We ran MACE-MPA-0 (machine-learned potential) on BiScOS2 (#129) and found that its minimum optical phonon frequency ω_min at the Γ point (imaginary modes negative) is 26.86 cm-1.
When MgB2O4 (I4/m) is calculated with PBEsol, the G_Hill is 58.35 GPa, the Hill Young's modulus E_H is 131.6 GPa, the C11 is 139.2 GPa, the C12 is -42.64 GPa and the C13 is 6.98 GPa.
When SiN2 (Pa-3) (+2.4% biaxial strain in the (001) plane) is calculated with PBEsol, the effective mass of electrons is 0.61 mₑ.
When CoSc2O (#166) (-2% uniaxial strain along [0001]) is calculated with r2SCAN, the volume is 13.4 Å³/atom.
When Au5SnAs2 (#71) is calculated with MACE-MPA-0 (machine-learned potential) (remark: doubtful: it relaxed to a cell whose proportions differ from the given one's by over 8%; without LO-TO splitting), the top zone-centre optical mode is 134 cm-1.
We ran PET-OMat-S (machine-learned potential) on Nb4Mo3Co2 (P-3m1) and found that its ΔH_f is 0.03 eV per atom.
When CoPb8 (P-62m) is calculated with PBEsol+DMFT, the largest persistent d-electron local moment in the paramagnet is 0.496 μB, the largest equal-time local magnetic moment of any d shell is 1.443 μB and the ratio of the quasiparticle effective mass to the band mass is 1.337.
When FeGeAl (#107) is calculated with HSE03, the magnetization M is 0.33 Bohr magnetons per atom.
When Pb2Hg2ZnSe5 (#119) is calculated with r2SCAN, the theoretical density is 6.659 g/cm³, the average nearest-neighbor distance ⟨d_NN⟩ is 2.684 angstrom, the unit-cell parameter a is 4.393 angstrom, the length of lattice vector c is 32.98 angstrom and the Pb-site bond length averaged over the 4 nearest neighbours is 2.946 angstrom.
We ran LDA on 4Hc-tantalum(IV) selenide (+6.75% shear strain between [11-20] and [0001]) and found that its density of states N(E) averaged over approximately E_F ± 0.4 eV is 0.685 states/eV per atom.
We ran PBEsol on Sc3Te4 (I-43d) and found that its theoretical density is 6.189 g/cm³, its average nearest-neighbor distance ⟨d_NN⟩ is 2.919 angstrom, its unit-cell parameter a is 8.847 angstrom and its Sc-site bond length averaged over the 8 nearest neighbours is 3.068 angstrom.
We ran vdW-DF2 on W3Se4Te2 (Cm) (at 4.5 GPa) and found that its density of states N(E) averaged over approximately E_F ± 0.2 eV is 0.453 states/eV per atom.